When Cd2Sb2Sr (space group P-3m1) (temperature: 600, bands: hse06, carriers: holes, doping: 19) is calculated with AMSET without the carriers' screening of phonons (r2SCAN's bands fitted to HSE06's, with spin-orbit coupling), the Seebeck coefficient with 10¹⁹ holes per cm³ at 600 K by AMSET is 297 μV/K, the peak power factor with holes at 600 K by AMSET is 16.8 μW/(cm K²), the peak power factor with holes at 600 K by AMSET along the best axis is 18.1 μW/(cm K²), the ratio of the best axis's peak power factor with holes at 600 K by AMSET to the worst axis's at that doping is 1.1 and the peak figure of merit with holes at 600 K for an assumed lattice is 0.60.
We ran r2SCAN+U on Fe-langasite Ba3Fe3O14Si2Ta and found that its volume is 14.6 Å³ per atom.
We ran r2SCAN meta-GGA on ScGaTi2NbSbO12 (space group Cm) and found that its electronic permittivity is 5.21, its lowest optical vibration at Γ is 102 cm⁻¹ and its highest vibration at Γ, with the longitudinal shift is 842 cm⁻¹.
We ran Meep, on r2SCAN+U with the gap of HSE06 on Cu2NbO6Ta (space group C2/m) and found that its wire-grid extinction ratio at 193 nm is 34.6 dB and its wire-grid transmittance at 193 nm is 27 %.
We ran HSE06 hybrid DFT on NaNbO2 (space group R3m) (temperature: 300) and found that its lattice thermal conductivity in its best direction at 300 K by the Boltzmann equation in HSE06 is 38.40 W/(m K), its mean lattice thermal conductivity with one isotope of each element at 300 K by the Boltzmann equation in HSE06 is 28.26 W/(m K), its share of the heat-carrying phonons' scattering that is by four-phonon collisions at 300 K by the Boltzmann equation in HSE06 is 8.8 %, its free path beyond which half of the heat is carried at 300 K by the Boltzmann equation in HSE06 is 35.7 nm, its lattice thermal conductivity along a at 300 K by the Boltzmann equation in HSE06 is 38.40 W/(m K) and its lattice thermal conductivity along b at 300 K by the Boltzmann equation in HSE06 is 38.40 W/(m K).
We ran r2SCAN, from the optical spectrum on C3La2 (space group I-43d) and found that its plasma energy of the free electrons is 1.40 eV.
We ran r2SCAN+rVV10 on NaS4Sc3 (space group P63mc) and found that its ratio of the second-greatest to the greatest of the three principal plasma energies is 1, its share of sunlight that a flat surface absorbs is 61 %, its transmittance of daylight through a film 10 nm thick is 80 %, its plasmonic quality −ε1/ε2 at 633 nm is 0.06, its reflectance at 633 nm is 27 % and its contrast of the reflectance between polarisations at 633 nm is 15 points.
When WBO4 (space group Amm2) is calculated with r2SCAN+U, the volume is 9.7 Å³ per atom.